First-principles data

Formula  Symmetry  Case  Method  Remark  Result
monoclinic hafnium oxide  -  cobalt interstitial, M_tot = 1 μ_B at q = 0, M_tot = 0 μ_B at q = -1  HSE06  a lower electronic state was found; such energies were too low in their lab check  E_opt (vertical), electron photoionization to the conduction band from charge -1 1.54 eV
InGaZnO4  P2/m  Sn on In's site next to a vacancy of O, with its cations ordered, on the In site with 6 O neighbours at a mean 2.19 Å and the O site with 1 Ga + 3 In neighbours at a mean 2.15 Å, net spin 0 μB at charge +3 and 1 μB at charge +2, in a metastable form at charge +2  HSE06  one charge is never the lowest (negative U); the pair isn't bound at some charges; such energies were too low in their lab check  E_opt (vertical), electron photoionization to the conduction band from charge +2 1.68 eV; vertical emission energy for radiative hole capture at charge state +2 1.34 eV